lead cadmium sulfide Pb4CdS5 (space group I4/m, tetragonal); MS-PBEl; computed lowest direct band-gap energy E_dir: 1.200 eV
hafnium niobium titanium oxide HfNb2TiO8 (space group Cmm2, orthorhombic), (1 0 0) slab, d_slab = 10.1 Å; r2SCAN+D3(BJ) (remark: doubtful: the cells may differ in a second way, such as a distortion that only some of them made, so their differences needn't come from the stated change); magnetic moment per atom: 0.09 μB per atom
barium copper oxide Ba2Cu2O3, (100)-oriented film, slab thickness of about 13 Å, surface indexed in the ordered cell; HISS; computed bandgap: 3.85 eV
Sc4SnC2Se (space group P-6m2), neutral Se-on-Sn antisite, 32-atom cell, from the pure elements; r2SCAN+SOC (remark: doubtful: it includes the strain energy of another functional's geometry); E_f: -0.93 eV
RhPtSi (space group F-43m), Ir substituting for Pt, 1 in 8; DFT (r2SCAN); lattice constant a: 5.616 Å; average distance from the dopant site to its 4 nearest neighbors: 2.388 Å; lattice volume change on a per-atom basis: -0.211 %
intermetallic NbPt12Zn3 (space group P4/mmm, tetragonal), neutral Pt_Zn defect (site 2 of 2), 32-atom supercell, referenced to the pure elements; DFT (r2SCAN); E_f: 1.63 eV
lanthanum palladium gold germanide LaPdAuGe2, (100)-oriented film, slab thickness of about 9 Å, surface indexed in the ordered cell; MS-PBEl; electronic density of states near the Fermi level (within about 0.2 eV): 0.617 states/eV per atom
tin silicide SnSi5 (space group Cmc2_1, orthorhombic); OFR2; electronic density of states near the Fermi level (within about 0.4 eV): 0.057 states/eV per atom
K2B2Se7 (space group P-1, triclinic), neutral V_B defect, 44-atom simulation cell; DFT (PBEsol); net spin magnetization integrated over the cell: 1 Bohr magnetons; largest on-site spin moment: 0.255 Bohr magnetons
Ga2SeS4 (space group I4/m, tetragonal); hybrid DFT (HSE06) (remark: doubtful: two programs disagree under PBEsol); mean NN distance: 2.327 Å
MgCd4O5, (001) film, about 9 Å thick, with Zn for the outermost Cd; DFT (LDA); electron affinity χ: 5.54 eV
La3Sc3As2S (space group Cm); DFT (r2SCAN); atomic volume: 25.9 Å³ per atom
Sc4PAsSb2 (space group P2/m, monoclinic), Sn_As defect, site fraction 1/4; hybrid DFT (HSE06) (remark: doubtful: it includes the strain energy of another functional's geometry); energy of substitution: 2.56 eV
wurtzite CdSe; r2SCANh; computed largest gap near E_F: 1.674 eV; computed gap between the highest occupied and lowest unoccupied levels: 1.674 eV; vs experimental value: band gap 1.7 eV (300 K)
V2ZnHg3Ga2 (space group Fmmm); DFT (PBEsol); formation energy from the elements: 0.13 eV/atom
MgZn5GeO8 (space group Immm); hybrid DFT (HSE06); computed bandgap: 3.37 eV
Pb7S2Se2Te3 (space group P-1, triclinic); DFT (PBEsol) (remark: doubtful: it relaxed to a cell whose proportions differ from the given one's by over 8%; without LO-TO splitting); highest-frequency Γ mode without LO–TO splitting: 182 cm^-1
hafnium zinc indium nitride Hf4ZnInN2 (space group P-6m2, hexagonal), Al_Zn defect, site fraction 1/4; MACE-MPA-0 (machine-learned potential); energy of substitution: -0.24 eV
LiNd2O3H (0 1 0) (space group Immm, orthorhombic), d_slab = 7.3 Å; DFT (PBEsol); film thickness measured between the outermost atomic centers: 6.062 Å; shortest nearest-neighbor distance: 1.713 Å
gittinsite (CaZrSi2O7), B_Si defect, site fraction 1/6; hybrid DFT (HSE06) (remark: doubtful: it includes the strain energy of another functional's geometry); energy of substitution: 4.40 eV
strontium calcium oxide SrCa5O6 (space group C2/m, monoclinic); DFT (PBEsol) (remark: doubtful); average electron effective mass: 0.54 m0
intermetallic ScZr2Rh4Zn (space group R-3m, rhombohedral), Hg_Zn defect, site fraction 1/4; DFT (r2SCAN); lattice constant a: 4.527 Å; unit-cell parameter c: 22.24 Å; average distance from the dopant site to its 14 nearest neighbors: 2.982 Å; lattice volume change on a per-atom basis: 1.060 %
intermetallic Sc4Ru2NiGa (space group R-3m, rhombohedral); rev-vdW-DF2; electronic density of states near the Fermi level (within about 0.4 eV): 0.563 states/eV per atom
barium nickel silicide Ba2NiSi3 (space group P-62m, hexagonal); r2SCAN-L; electronic density of states near the Fermi level (within about 0.4 eV): 0.364 states/eV per atom
strontium tin iodide Sr2SnI6 (space group R-3m, rhombohedral), Bi_Sn defect, site fraction 1/4; r2SCAN+D3(BJ)-ATM (remark: doubtful: the moment doesn't fit the electron count, so bands are partly filled on this k-mesh); net spin magnetization integrated over the cell: 0.778 Bohr magnetons; largest on-site spin moment: 0.366 Bohr magnetons
intermetallic Pt2CoNiAl6 (space group Pm, monoclinic); DFT (r2SCAN); formation energy from the elements: -0.79 eV/atom
magnesium zinc sulfide Mg2Zn3S5 (space group C2, monoclinic); hybrid DFT (HSE06); bulk modulus B_0: 68 GPa
CsTiO6I (space group P312, trigonal), neutral O_i defect, 27-atom supercell, referenced to the pure elements; DFT (r2SCAN); E_f: 0.93 eV
intermetallic Y2VIr3 (space group R-3m, rhombohedral); LAK; electronic density of states near the Fermi level (within about 0.4 eV): 0.550 states/eV per atom
palladinite (PdO), neutral F_i defect, 32-atom cell, O-rich growth conditions; DFT (r2SCAN); E_f: -0.02 eV
Sr8Ir4CoPt3 (space group R3m); SevenNet-l3i5 (machine-learned potential); Voigt–Reuss–Hill shear modulus: 5.26 GPa; aggregate Young's modulus Y (VRH): 14.33 GPa; elastic modulus C11: 73.56 GPa; elastic modulus C12: 50.55 GPa; elastic modulus C13: 2.22 GPa; elastic modulus C33: 5.39 GPa
Si2CSn (1 0 0) (space group Fmm2, orthorhombic), d_slab = 9.2 Å; PET-OMat-S (machine-learned potential); E_surf: 0.94 J m⁻²